Computed values

According to GGA-PBEsol, B₂FeMo₂ (P4/mbm) has a density of states within about 0.2 eV of the Fermi energy of 0.527 states/eV per atom, a spin polarization ratio near the Fermi energy of -37.42 %, a largest atomic spin magnetic moment of 1.600 Bohr magnetons and an orbital moment m_orb of the most strongly magnetic element of 0.053 Bohr magnetons. According to LDA, AsHgSb (R3m) has a density of states within about 0.2 eV of the Fermi energy of 0.235 states/eV per atom and a ⟨vF⟩ of 6.381 10⁵ m/s. At the OFR2 level, Cd₂CsNaSb₂ (P-3m1) (+1.5% axial strain in the [1-100] direction) shows a density of states within about 0.2 eV of the Fermi energy of 0.089 states/eV per atom. According to r²SCAN, Cd₆Co (R-3) (remark: doubtful: the cell isn't fully relaxed) has a density of states within about 0.2 eV of the Fermi energy of 0.418 states/eV per atom, a spin polarization ratio near the Fermi energy of -38.17 % and a largest atomic spin magnetic moment of 1.847 Bohr magnetons.